Simulation summary

Crystal  Functional  Remark  Void-adjacent-site standard deviation of the effective U [eV]
interstitial O2 in amorphous Ga-Zn-O (Ga:Zn = 1:2)  HISS  a learned potential made the glass; not checked against measurements, and a related check on crystals missed  0.30